Simulation summary

[PBEsol] LiAlPI (space group P63mc, #186): ΔE_f = -0.17 eV atom⁻¹
[WC] RuNiGeSi (space group Pmn21) (remark: doubtful: it includes the strain energy of another functional's geometry): ΔE_f = -0.46 eV atom⁻¹
[PBEsol] lithium gallium iron sulfide Li3Ga2FeS6, freestanding sheet (remark: not the ground state): ΔE_f = -0.71 eV atom⁻¹
[PET-OMat-S (machine-learned potential)] intermetallic Ru4IrNi3 (space group Fmm2, #42): ΔE_f = 0.11 eV atom⁻¹
[revPBE] indium gallium nitride InGa2N3 (space group P63mc, #186) (remark: doubtful: it includes the strain energy of another functional's geometry): ΔE_f = -0.03 eV atom⁻¹
[PBE] rubidium tin fluoride Rb2SnF6 (space group P-3m1, #164): ΔE_f = -2.74 eV atom⁻¹
[PET-MAD-S 1.6 (machine-learned potential)] 6H-SiC: ΔE_f = -0.34 eV atom⁻¹; vs experiment: formation enthalpy -65.2 kJ/mol, or -0.338 eV/atom (6H, 298 K)
[SevenNet-l3i5 (machine-learned potential)] platinum bismuth telluride Pt2Bi2Te5 (space group P-3m1, #164) (remark: doubtful: it includes the strain energy of another functional's geometry): ΔE_f = -0.24 eV atom⁻¹